DFT results

[DFT (PBEsol)] zinc-blende aluminum antimonide, point defect Feᵢ, charge state +1, 3 unpaired electrons (remark: sensitive to a small gap between the defect's levels): on-site force constant of Fe (softest direction) = 1.5 eV/Å², on-site force constant of Fe (intermediate direction) = 1.5 eV/Å², on-site force constant of Fe (stiffest direction) = 2.3 eV/Å²
[hybrid DFT (HSE06)] BN (F-43m), Fe on B's site, charge -2, 3 unpaired electrons (remark: from a small supercell, whose images affect the defect strongly): on-site force constant of Fe (in any direction) = 28.7 eV/Å²
[DFT (PBEsol)] monoclinic zirconia, point defect Feᵢ, charge state +3, 3 unpaired electrons: on-site force constant of Fe (softest direction) = 8.6 eV/Å², on-site force constant of Fe (intermediate direction) = 33.6 eV/Å², on-site force constant of Fe (stiffest direction) = 37.3 eV/Å²